Simulation summary

GeTa4C4Sn (space group P3m1) (+1.12% shear strain between [11-20] and [1-100]) was studied in DFT-PBEsol, where its D(E) averaged from about 0.2 eV below to about 0.2 eV above E_F equals 0.302 states/eV per atom, its energy relative to the unstrained structure equals 0.089 meV/atom and its shear stress σ_s equals 0.136 GPa.

Within DFT-PBEsol, orthorhombic TaNb2TiSi4 (space group Pmm2) (ε_[100] = +2%, uniaxial) is found to have a D(E) averaged from about 0.2 eV below to about 0.2 eV above E_F of 0.480 states/eV per atom, an energy relative to the unstrained structure of 0.808 meV/atom and a uniaxial tensile stress (negative in compression) of 0.046 GPa.

OsFeSb3As (space group Pm) (+3% uniaxial strain along [010]) was studied in DFT-PBE, where its D(E) averaged from about 0.2 eV below to about 0.2 eV above E_F equals 0.363 states/eV per atom and its uniaxial tensile stress (negative in compression) equals 4.061 GPa.

Within DFT-PBEsol, orthorhombic Nb2CSi (space group Pmmn) is found to have a D(E) averaged from about 0.2 eV below to about 0.2 eV above E_F of 0.592 states/eV per atom.

Within DFT-PBEsol, orthorhombic Sn2CdCa (space group Amm2) is found to have a D(E) averaged from about 0.2 eV below to about 0.2 eV above E_F of 0.392 states/eV per atom and a mean carrier speed at the Fermi energy of 6.888 10⁵ m/s.

Within DFT-PBEsol, cubic SnTaRu2 (space group Fm-3m) (same cell size and shape as Ru2FeSn) is found to have a D(E) averaged from about 0.2 eV below to about 0.2 eV above E_F of 0.994 states/eV per atom, a mean carrier speed at the Fermi energy of 2.514 10⁵ m/s, a C11 of 298.8 GPa, a C12 of 373.8 GPa and a C44 of 122.7 GPa.

monoclinic VTi2CrC4 (space group C2/m) (under biaxial strain of -1.6% in the (100) plane) was studied in DFT-PBEsol, where its D(E) averaged from about 0.2 eV below to about 0.2 eV above E_F equals 0.418 states/eV per atom, its energy relative to the unstrained structure equals 9.262 meV/atom and its average in-plane normal stress (+ tensile, − compressive) equals -10.50 GPa.

hexagonal SiC (space group P-6m2) was studied in PW91, where its D(E) averaged from about 0.2 eV below to about 0.2 eV above E_F equals 0.292 states/eV per atom, its mean carrier speed at the Fermi energy equals 10.65 10⁵ m/s and its ΔE relative to the ZB phase equals 1337 meV/atom.

Within DFT-r2SCAN, hcp Ru (space group P63/mmc) (+0.75% biaxial strain in the (10-10) plane) is found to have a D(E) averaged from about 0.2 eV below to about 0.2 eV above E_F of 0.802 states/eV per atom, a mean carrier speed at the Fermi energy of 6.582 10⁵ m/s, an energy relative to the unstrained structure of 3.271 meV/atom and an average in-plane normal stress (+ tensile, − compressive) of 5.224 GPa.

hexagonal AlAu2 (space group P63/mmc) was studied in DFT-r2SCAN, where its D(E) averaged from about 0.2 eV below to about 0.2 eV above E_F equals 0.219 states/eV per atom.

Ni6SbS2 (space group I4mm) was studied in DFT-PBEsol, where its D(E) averaged from about 0.2 eV below to about 0.2 eV above E_F equals 0.814 states/eV per atom.

Within DFT (LDA), tetragonal Pb4C3Ge (space group P-4m2) is found to have a D(E) averaged from about 0.2 eV below to about 0.2 eV above E_F of 0.183 states/eV per atom.